Simulation summary

Within r2SCAN+rVV10+SOC, the calcium palladium gallium germanide CaPdGa2Ge [I4mm] is found to have a formation energy of -0.64 eV/atom.
Within vdW-DF3-opt1, Ta2Sn3S10 [P-3m1] (remark: doubtful: it includes the strain energy of another functional's geometry) is found to have a formation energy of -0.76 eV/atom.
the Sc-Pd-Hg compound Sc3Pd2Hg [P4/mmm] was studied in PBEsol, where its formation energy equals -0.77 eV/atom.
the barium strontium lead oxide Ba3SrPb2O6 [P-3m1] was studied in SevenNet-0 (machine-learned potential), where its formation energy equals -2.12 eV/atom.
Within HSE06, the palladium cobalt silicide Pd6CoSi7 [P4/mmm] is found to have a formation energy of -0.30 eV/atom.
Within WC, SrAg2GeS4 [Pmn2_1] (remark: doubtful: it includes the strain energy of another functional's geometry) is found to have a formation energy of -0.74 eV/atom.
NaGaGeSe4 [I-4] was studied in HSE06, where its formation energy equals -0.71 eV/atom.
Within HSE06, the W-Mo-Co compound W2Mo5Co [Pmmm] is found to have a formation energy of 0.06 eV/atom.
C18H14N2O2S2 [P2_1/c] was studied in SevenNet-0+D3(BJ) (machine-learned potential), where its formation energy equals -0.14 eV/atom.
Within HSE06, the titanium tin sulfide TiSnS4 [P2/m] (remark: doubtful: it includes the strain energy of another functional's geometry) is found to have a formation energy of -0.87 eV/atom.
Cd6TeSe5 [P1] was studied in PET-OMat-S (machine-learned potential), where its formation energy equals -0.49 eV/atom.
AgC2N3 [Cmcm] was studied in PET-MAD-S 1.6+D3(BJ) (machine-learned potential), where its formation energy equals 0.33 eV/atom.
Within r2SCAN, the Rh-Cu-Ni-Al compound Rh4CuNiAl6 [C2/m] is found to have a formation energy of -0.90 eV/atom.
BiAsOS2 [P4/nmm] was studied in BEEF-vdW, where its formation energy equals -0.57 eV/atom.
Within PBEsol, Pb6CdSnS8 [P2/m] is found to have a formation energy of -0.53 eV/atom.
Ca3Mg6Sb2NAs3 [P31m] was studied in r2SCAN, where its formation energy equals -0.97 eV/atom.
the scandium titanium vanadium oxide ScTi2VO6 [R3] was studied in r2SCAN, where its formation energy equals -3.23 eV/atom.
CdAlInS2Te2 [C2] was studied in r2SCAN, where its formation energy equals -0.74 eV/atom.
Within RPA@r2SCAN, the strontium lead arsenide SrPb2As2 [P-3m1] is found to have a formation energy of -0.41 eV/atom.
Within HSE06, double perovskite Cs2CuBiCl6 [Fm-3m] is found to have a formation energy of -1.42 eV/atom.
Within MACE-MPA-0 (machine-learned potential), Sr2CPNIBr [Pm] is found to have a formation energy of -1.18 eV/atom.
the magnesium cadmium mercury selenide MgCdHg2Se4 [P3m1] (P3m1 order with 10% unlike pairs) was studied in r2SCAN, where its formation energy equals -0.67 eV/atom.
Nb5MoSn2 [P-4m2] was studied in r2SCAN, where its formation energy equals -0.21 eV/atom.
Within r2SCAN+rVV10, Sn8Bi2AsP3 [Pm] is found to have a formation energy of 0.04 eV/atom.